Simulation summary

[CCSD(T)-corrected RPA+rSE//r2SCAN+rVV10] H2O/α-cristobalite SiO2(101) with 4.9 Si–H nm⁻², adsorbed without dissociation, 0.61/nm² (remark: not checked against measurements): electronic adsorption energy ΔE_ads, exothermic negative = -0.22 eV
[rev-vdW-DF2//r2SCAN+rVV10] Zr(NEtMe)4 adsorbed on Si(100)-(2×1), with one Cl on each dimer atom, adsorbed without dissociation, 0.42/nm² (remark: not checked against measurements; the gap nearly closes, so it's sensitive to the cell and method): electronic adsorption energy ΔE_ads, exothermic negative = -0.59 eV
[r2SCAN+rVV10] EtSH adsorbed on amorphous Al2O3 with 7.2 F per nm², coverage 0.90 per nm², intact (remark: not checked against measurements; one small patch, and a learned potential made the glass; the surface is metastable, as it has a lower form; a bond of the surface opens): electronic adsorption energy ΔE_ads, exothermic negative = -1.28 eV
[ωB97M-V//r2SCAN+rVV10] hexafluoroacetylacetone (enol) adsorbed on chlorinated monoclinic HfO2(-111), with 2.3 terminal Cl and 6.9 bridging Cl per nm², adsorbed without dissociation, 0.76/nm² (remark: not checked against measurements): electronic adsorption energy ΔE_ads, exothermic negative = -0.62 eV